Computed values

- ZrCuGeAs (space group P4/nmm), (100) surface, 7.4 Å film: LDA near-Fermi-level density of states (DOS, window half-width ≈ 0.2 eV) 0.549 states/eV per atom
- tetragonal MgCe₂Ni₂ (space group P4/mbm, no. 127): HSE06 near-Fermi-level density of states (DOS, window half-width ≈ 0.2 eV) 0.825 states/eV per atom
- rhombohedral Zr₅C₄ (space group R3̄m, no. 166), (101̄1) surface plane, 11.5-Å-thick slab: r²SCAN+SOC near-Fermi-level density of states (DOS, window half-width ≈ 0.2 eV) 0.528 states/eV per atom
- tetragonal Nb₅Se₄ (space group I4/m, no. 87), (110) surface plane, 13.9-Å-thick slab: HSE06 near-Fermi-level density of states (DOS, window half-width ≈ 0.2 eV) 0.319 states/eV per atom
- Ir4CoAl5 (space group P4/mmm), (110) surface, 8.4 Å film: BEEF-vdW near-Fermi-level density of states (DOS, window half-width ≈ 0.2 eV) 0.467 states/eV per atom, near-E_F spin polarization -11.08 %
- trigonal IrNi₃Se₈ (space group P3̄m1, no. 164), ultrathin sheet, 1L: HSE06+D3(BJ) near-Fermi-level density of states (DOS, window half-width ≈ 0.2 eV) 0.365 states/eV per atom
- orthorhombic TaNb₂W₂Mo (space group Amm2, no. 38): PBEsol near-Fermi-level density of states (DOS, window half-width ≈ 0.2 eV) 0.608 states/eV per atom, arithmetic mean of the Voigt and Reuss shear moduli 87.17 GPa, modulus of elasticity (Hill average) 234.0 GPa, Poisson's ratio (Hill) 0.342, speed of sound (longitudinal, polycrystalline) 5.092 km s⁻¹, v_t (polycrystal) 2.495 km s⁻¹
- Zr3Fe2Cu, (110) film, about 9 Å thick, with Au for the outermost Cu: r²SCAN near-Fermi-level density of states (DOS, window half-width ≈ 0.2 eV) 0.713 states/eV per atom
- Hf3Mn2Pd (space group P4/mmm): PBEsol near-Fermi-level density of states (DOS, window half-width ≈ 0.2 eV) 0.543 states/eV per atom
- rhombohedral Bi₃Te₄ (space group R3̄m, no. 166), ultrathin sheet, 1L: rVV10 near-Fermi-level density of states (DOS, window half-width ≈ 0.2 eV) 0.476 states/eV per atom
- SrAg2GaSi (space group I4mm), (100) surface, 4.4 Å film: HISS (remark: doubtful) near-Fermi-level density of states (DOS, window half-width ≈ 0.2 eV) 0.324 states/eV per atom
- SrMgAg5, (100) film, about 7 Å thick, with Cu for the outermost Ag: r²SCAN (remark: doubtful) near-Fermi-level density of states (DOS, window half-width ≈ 0.2 eV) 0.427 states/eV per atom
- CaMgYZn, (110) thin film, roughly 10 Å in thickness, outermost Ca sites occupied by Sc: vdW-DF3-opt1 (remark: doubtful) near-Fermi-level density of states (DOS, window half-width ≈ 0.2 eV) 1.172 states/eV per atom
- Ti2CoZn (space group P4/mmm), (110) surface, 10.6 Å film: r²SCAN+rVV10 near-Fermi-level density of states (DOS, window half-width ≈ 0.2 eV) 0.781 states/eV per atom, near-E_F spin polarization 36.12 %, largest atomic spin magnetic moment 1.528 Bohr magnetons
- orthorhombic MoCS (space group Cmc2₁, no. 36), (010) surface plane, 20.2-Å-thick slab: r²SCAN-L near-Fermi-level density of states (DOS, window half-width ≈ 0.2 eV) 0.424 states/eV per atom
- tetragonal ZrPdAg (space group I4mm, no. 107), (110) surface plane, 12.3-Å-thick slab: r²SCAN+SOC near-Fermi-level density of states (DOS, window half-width ≈ 0.2 eV) 0.570 states/eV per atom